First-principles data

Task: estimate the r2SCAN+U result for Ca4FeO5 (No. 8).
Answer: formation energy -2.9 eV/atom

Q: What does r²SCAN give for CaGeIn (No. 194)?
A: The formation energy is -0.5 eV/atom.

Q: What does PBE give for Ta4NbSi2B (Ima2)?
A: The formation energy is -0.6 eV/atom.

Q: What does r²SCAN give for LaRe4Sb12 (Im-3)?
A: The formation energy is 0.0 eV/atom.

Q: What does r2SCAN+rVV10 give for O5TeZr3 (No. 59)?
A: The formation energy is -3.3 eV/atom.

Task: estimate the PBE result for CsNa (No. 216).
Answer: formation energy 0.2 eV/atom

Q: What does r2SCAN+U give for AlF6Fe (No. 148)?
A: The formation energy is -3.2 eV/atom.

Task: estimate the r2SCAN+rVV10 result for CsNaP2S6 (No. 5).
Answer: formation energy -0.8 eV/atom

Q: What does optB86b-vdW give for Te3Tm (No. 63)?
A: The formation energy is -0.9 eV/atom.

Q: What does r2SCAN+D4 give for Cl2F2O2P2 (No. 11)?
A: The formation energy is -1.8 eV/atom.

Q: What does r2SCAN+D4 give for AsAuF8 (No. 2)?
A: The formation energy is -1.8 eV/atom.

Task: estimate the r²SCAN result for LaPdSn (P-62m).
Answer: formation energy -1.0 eV/atom

Task: estimate the HSEsol result for Cl6SnTl2 (No. 225).
Answer: formation energy -1.1 eV/atom

Q: What does r²SCAN give for AsMn2Ni2P (No. 115)?
A: The formation energy is -0.4 eV/atom.

Q: What does r2SCANh give for KO3Ru (No. 194)?
A: The formation energy is -1.3 eV/atom.

Task: estimate the r²SCAN result for B3Ni3Rh3Ti (No. 186).
Answer: formation energy -0.5 eV/atom

Task: estimate the r2SCAN+rVV10 result for RbSmSe2 (R-3m).
Answer: formation energy -2.0 eV/atom

Task: estimate the r2SCAN+U+rVV10 result for spinel MgMn2O4 (No. 141).
Answer: formation energy -2.3 eV/atom

Task: estimate the r²SCAN result for PbPt2Rb2 (No. 72).
Answer: formation energy 0.0 eV/atom

Q: What does r2SCAN+rVV10 give for MgMn2N2 (C2/m)?
A: The formation energy is -0.7 eV/atom.

Q: What does r²SCAN give for Ca2Os2U (No. 127)?
A: The formation energy is 0.0 eV/atom.

Q: What does r²SCAN give for BeFe2Ge2 (No. 62)?
A: The formation energy is 0.0 eV/atom.

Q: What does r2SCAN+rVV10 give for CsRbH2 (R-3m)?
A: The formation energy is -0.3 eV/atom.

Task: estimate the r²SCAN result for AsKLi2 (No. 59).
Answer: formation energy -0.7 eV/atom